First-principles data

amorphous Ga-Zn-O with Ga:Zn = 1:2, Zn atom (neighbours O at 1.99, 1.99, 2.01, 2.02 and 2.32 Å; nearest metal Zn at 3.02 Å; 2.21 Å from the defect) at interstitial H (charge +1; as a hydroxyl; nearest metals Zn at 2.2 Å, Ga at 2.5 Å, Zn at 2.5 Å, Zn at 2.9 Å and Ga at 3.0 Å) | LAK ΔSCF on r2SCAN geometries (remark: not checked against measurements; a learned potential made the glass; without the cell's charged background, about 0.2 eV higher per unit of positive charge) | ΔBE(Zn 2p) relative to the Zn mean in the defect-free film 0.15 eV
amorphous In-Zn-O with In:Zn = 5:1, Zn atom (neighbours O at 1.92, 1.92 and 1.93 Å; H at 1.70 Å; nearest metal In at 2.97 Å; 1.7 Å from the defect) at interstitial H (charge -1; as H on metal; nearest metals Zn at 1.7 Å, In at 1.9 Å, In at 2.3 Å, In at 3.1 Å and In at 3.4 Å) | LAK ΔSCF on r2SCAN geometries (remark: not checked against measurements; a learned potential made the glass; usually not the lowest form at this charge; without the cell's charged background, about 0.2 eV higher per unit of positive charge) | ΔBE(Zn 2p) relative to the Zn mean in the defect-free film -0.32 eV
non-crystalline HfO$_{2}$ layer over a non-crystalline InGaZn$_{4}$O$_{7}$ underlayer, Zn atom (bonded to 3 O at 1.95 to 2.00 Å; 2.2 Å from the defect's centre; 1.5 Å into the amorphous InGaZn4O7 from the interface) at an O vacancy with added 2 H (charge +4; 0.5 Å into the amorphous InGaZn4O7 from the interface) in a stack | PBEsol ΔSCF on HSE06 geometries (remark: atoms' shifts narrowly missed their lab check; one small model of the interface; includes a wider rearrangement of the stack; an unsure alignment; atoms move off their sites; the passivant doesn't stay bonded at the defect; the defect has rebonded away from its first site) | Zn 2p core-level shift relative to the same atom in the defect-free structure 0.69 eV | initial-state component of the Zn 2p CLS vs. the same atom in the defect-free cell 0.70 eV | core-hole screening contribution to the Zn 2p shift with respect to the same atom in the absence of the defect -0.01 eV
amorphous Ga-Zn-O with Ga:Zn = 1:5, Zn atom (with a share of the trapped electrons; neighbours O at 1.89 and 1.93 Å; nearest metal Ga at 2.45 Å; 1.57 Å from the defect) at an O vacancy (charge 0; the missing O was bonded to 1 Ga and 2 Zn; nearest metals Zn at 1.6 Å, Zn at 1.6 Å, Ga at 1.6 Å, Zn at 3.2 Å and Zn at 3.4 Å) | LAK ΔSCF on r2SCAN geometries (remark: not checked against measurements; a learned potential made the glass) | ΔBE(Zn 2p) relative to the Zn mean in the defect-free film 0.33 eV
amorphous In-Zn-O with In:Zn = 1:2, Zn atom (with a share of the trapped electrons; neighbours O at 1.99, 2.03 and 2.13 Å; nearest metal Zn at 2.67 Å; 1.44 Å from the defect) at an O vacancy (charge 0; the missing O was bonded to 4 Zn; nearest metals Zn at 1.4 Å, Zn at 1.6 Å, Zn at 1.7 Å, Zn at 2.3 Å and Zn at 3.1 Å) | LAK ΔSCF on r2SCAN geometries (remark: not checked against measurements; a learned potential made the glass) | ΔBE(Zn 2p) relative to the Zn mean in the defect-free film 0.06 eV
amorphous Ga-Zn oxide (Ga:Zn = 1:1), Zn atom (with a share of the trapped electrons; neighbours O at 1.95, 1.96 and 2.50 Å; nearest metal Ga at 2.34 Å; 2.27 Å from the defect) at interstitial H (charge -1; as a hydroxyl; nearest metals Zn at 2.2 Å, Zn at 2.3 Å, Zn at 2.4 Å, Zn at 2.5 Å and Zn at 2.8 Å) | LAK ΔSCF on r2SCAN geometries (remark: not checked against measurements; a learned potential made the glass; metals trap two of the electrons; includes a lasting rearrangement of the glass; without the cell's charged background, about 0.2 eV higher per unit of positive charge) | ΔBE(Zn 2p) relative to the Zn mean in the defect-free film 0.26 eV
amorphous In-Zn-O with In:Zn = 2:1, Zn atom (neighbours O at 1.91, 1.92 and 2.02 Å; H at 1.74 Å; nearest metal In at 3.12 Å; 1.74 Å from the defect) at an O vacancy with one H 3.8 Å away (charge -1; as H on metal; the missing O was bonded to 3 In and 1 Zn; the metals nearest to the vacant site are Zn at 1.8 Å, In at 1.8 Å, In at 2.2 Å, Zn at 2.9 Å and In at 3.2 Å) | HSE06 ΔSCF on r2SCAN geometries (remark: not checked against measurements; a learned potential made the glass; it may ionize in a larger cell; metals trap two of the electrons, and in HSE06 such forms are almost never as stable as charge +1; without the cell's charged background, about 0.2 eV higher per unit of positive charge) | ΔBE(Zn 2p) relative to the Zn mean in the defect-free film 0.27 eV
amorphous In-Zn oxide (In:Zn = 1:1), Zn atom (neighbours O at 1.92, 1.96 and 1.97 Å; H at 1.73 Å; nearest metal Zn at 2.86 Å; 1.73 Å from the defect) at interstitial H (charge -1; as H on metal; nearest metals Zn at 1.7 Å, In at 1.9 Å, Zn at 2.9 Å, Zn at 3.3 Å and Zn at 3.4 Å) | HSE06 ΔSCF on r2SCAN geometries (remark: not checked against measurements; a learned potential made the glass; usually not the lowest form at this charge; includes a lasting rearrangement of the glass; without the cell's charged background, about 0.2 eV higher per unit of positive charge) | ΔBE(Zn 2p) relative to the Zn mean in the defect-free film 0.19 eV